{"formula": "ordered Cd0.5Zn0.5S0.75Te0.25", "sg": "R3m", "case": "-3% biaxial strain in the (0001) plane", "xc": "MACE-MPA-0 (machine-learned potential)", "strain energy per atom [meV/atom]": 11.52, "average in-plane stress (tensile positive) [GPa]": -2.509}
{"formula": "ordered Cs0.5Rb0.5LiZnO2", "sg": "C222", "case": "-2% uniaxial strain along [001]", "xc": "PBEsol", "strain energy per atom [meV/atom]": 2.070, "σ_uniaxial (tensile > 0) [GPa]": -2.316}